Compound	Space group	System	Method	Remark	Result
HgGa2PbBr4	C2/m	-	PET-OMat-S (machine-learned potential)	without LO-TO splitting	highest optical phonon frequency at Γ 123 1/cm
N1 Zn1 Zr3	Pm-3m, no. 221	on the lattice of Ti3ZnN	DFT-r2SCAN	-	computed band-gap energy 0.00 eV
Mo2 Ni1 Rh1	Pmmm, no. 47	-	PET-OMat-S (machine-learned potential)	-	bulk modulus B_0 244 GPa
B3 Nb1	R-3m, no. 166	-	DFT-HSE06	-	ΔH_f -0.44 eV per atom